formula; symmetry; case; functional; remark; result
Mo; #229; kink in a ledge lying along [-111] on the (211) surface plane, unreconstructed, from vicinal (15 5 8) and (15 7 10) slabs (kink spacing 8.1 Å, terrace widths 10.6 and 11.6 Å), averaged over the two kink types; r2SCAN+rVV10 on rescaled PBEsol geometries; "this method missed its lab check; not converged with the slab's thickness or the k-mesh"; "kink formation energy 297 meV; mean distance between thermal kinks (estimated at 25 °C for independent kinks) 14000 nm; mean distance between thermal kinks (estimated at 200 °C for independent kinks) 200 nm; mean distance between thermal kinks (estimated at 400 °C for independent kinks) 23 nm"
W; Im-3m; kink in the step along [001] on the (110) surface, unreconstructed, from the vicinal (14 7 -1) surface with kinks 11.0 Å apart and terraces 6.7 Å wide; PBEsol; "the same calculation in r2SCAN+rVV10 missed its lab check; not converged with the slab's thickness or the k-mesh; negative in at least one functional, perhaps from numerical error or the kinks' interaction"; kink formation energy 23 meV
Co; #225; kink on the close-packed B-type step (triangular microfacet) on the (111) surface, from the unreconstructed (9 11 5) vicinal surface, kink spacing 6.1 Å, terrace width 7.1 Å; r2SCAN+rVV10 on rescaled PBEsol geometries; this method missed its lab check; "kink formation energy 148 meV; mean distance between thermal kinks (estimated at 25 °C for independent kinks) 39 nm; mean distance between thermal kinks (estimated at 200 °C for independent kinks) 4.9 nm; mean distance between thermal kinks (estimated at 400 °C for independent kinks) 1.8 nm"